Simulation summary

When the polar Pca2₁ phase of ZrO2 with 6.25 cat.% Ca and 6.25 cat.% Mo (0 GPa, one Zr28Ca2Mo2O64 quasirandom supercell, spatially uniform +P to −P switching, cross-plane oxygen motion through Pbcm) is calculated with DFT-LDA (remark: not checked against measurements), the switching barrier is 115.0 meV per formula unit, the energy of the reversed state relative to the start, with the dopants left in place is 1.5 meV per formula unit and the spontaneous polarization (half the charge switched along c) is 66.5 μC/cm².

We ran r²SCAN on lutetium-doped Hf0.5Zr0.5O2 in the polar Pca2_1 phase, Lu on 6.25% of cation sites with compensating V_O on 1.56% of O sites ((111) thin film, in-plane biaxial strain +2%, one Hf15Zr15Lu2O63 quasirandom supercell, homogeneous ferroelectric switching with the path passing through the tetragonal polymorph) (remark: not checked against measurements) and found that its switching barrier is 30.7 meV per formula unit, its energy of the reversed state relative to the start, with the dopants left in place is 6.9 meV per formula unit and its spontaneous polarization (half the charge switched along c) is 41.8 μC/cm².

When the polar Pca2₁ phase of ZrO2 with 6.25 cat.% La and 6.25 cat.% Ta ((001) thin film, in-plane biaxial strain -2%, one Zr28La2Ta2O64 quasirandom supercell, homogeneous ferroelectric switching with the path passing through the tetragonal polymorph) is calculated with DFT-LDA (remark: not checked against measurements), the switching barrier is 20.9 meV per formula unit, the energy of the reversed state relative to the start, with the dopants left in place is -7.2 meV per formula unit and the spontaneous polarization (half the charge switched along c) is 57.7 μC/cm².

We ran r²SCAN on wurtzite-type ZnO containing In at 8.33% of cation sites and charge-balancing cation vacancies at 4.17% of cation sites (zero stress, single Zn42In4O48 SQS, lowest-energy unconstrained switching path found, 48 f.u. reversed) (remark: not checked against measurements) and found that its switching barrier is 42.1 meV per formula unit.

We ran DFT-LDA on wurtzite-type ZnO with lithium substituted on 25% and gallium on 25% of the cation sites (zero pressure, single Zn24Li12Ga12O48 SQS realization, uniform (no nucleation or domain walls) switching through the layered hexagonal structure) (remark: not checked against measurements) and found that its switching barrier is 72.6 meV per formula unit, its energy of the reversed state relative to the start, with the dopants left in place is 9.7 meV per formula unit and its spontaneous polarization (half the charge switched along c) is 87.4 μC/cm².

When cation–anion codoped Pca2₁ Hf0.5Zr0.5O2 (La on 6.25% of cation sites, Cl on 3.12% of anion sites) (zero stress, single Hf15Zr15La2O62Cl2 SQS, homogeneous polarization switching via the tetragonal phase) is calculated with DFT-LDA (remark: not checked against measurements; the tetragonal structure is distorted), the switching barrier is 101.7 meV per formula unit, the energy of the reversed state relative to the start, with the dopants left in place is 40.7 meV per formula unit and the spontaneous polarization (half the charge switched along c) is 54.3 μC/cm².

We ran r2SCAN+rVV10 on wurtzite-type GaN with magnesium substituted on 8.33% and germanium on 8.33% of the cation sites (zero stress, single Ga40Mg4Ge4N48 SQS, lowest-energy unconstrained switching path found, 48 f.u. reversed) (remark: not checked against measurements) and found that its switching barrier is 111.0 meV per formula unit.

We ran GGA-PBEsol on the polar Pca2₁ phase of HfO2 with 6.25 cat.% Sc and 3.12 cat.% W (zero stress, single Hf29Sc2WO64 SQS, homogeneous polarization switching via the tetragonal phase) (remark: not checked against measurements) and found that its switching barrier is 70.6 meV per formula unit, its energy of the reversed state relative to the start, with the dopants left in place is -1.9 meV per formula unit and its spontaneous polarization (half the charge switched along c) is 54.1 μC/cm².

When polar o-phase ZrO2 (Pca21, No. 29) with anion-site fractions of 1.56% N and 1.56% H (free of stress, Zr32O62NH per cell, easiest unconstrained route found for 180° polarization switching in 32 formula units) is calculated with HSE06 on r2SCAN+rVV10 geometries (remark: not checked against measurements; its saddle is one of uniform reversal), the switching barrier is 37.2 meV per formula unit.

We ran DFT-LDA on yttrium-doped HfO2 in the polar Pca2_1 phase, Y on 6.25% of cation sites with compensating V_O on 1.56% of O sites ((111) thin film, in-plane biaxial strain +1%, one Hf30Y2O63 quasirandom supercell, homogeneous ferroelectric switching with the path passing through the tetragonal polymorph) (remark: not checked against measurements; the tetragonal structure is distorted) and found that its switching barrier is 54.8 meV per formula unit, its energy of the reversed state relative to the start, with the dopants left in place is 14.5 meV per formula unit and its spontaneous polarization (half the charge switched along c) is 49.7 μC/cm².

We ran r2SCAN+rVV10 on scandium-doped ZrO2 in the polar Pca2_1 phase, Sc on 12.5% of cation sites with compensating V_O on 3.12% of O sites ((111) thin film, in-plane biaxial strain 0%, one Zr28Sc4O62 quasirandom supercell, homogeneous ferroelectric switching with the path passing through the tetragonal polymorph) (remark: not checked against measurements; the polar phase is strongly distorted) and found that its switching barrier is 10.5 meV per formula unit, its energy of the reversed state relative to the start, with the dopants left in place is 6.0 meV per formula unit, its spontaneous polarization (half the charge switched along c) is 39.4 μC/cm² and its spontaneous polarization (normal to the film) is 22.9 μC/cm².

We ran GGA-PBEsol on wurtzite-type GaN with beryllium substituted on 16.7% and silicon on 16.7% of the cation sites (zero pressure, single Ga32Be8Si8N48 SQS realization, uniform (no nucleation or domain walls) switching through the layered hexagonal structure) (remark: not checked against measurements) and found that its switching barrier is 459.9 meV per formula unit, its energy of the reversed state relative to the start, with the dopants left in place is 1.3 meV per formula unit and its spontaneous polarization (half the charge switched along c) is 142.1 μC/cm².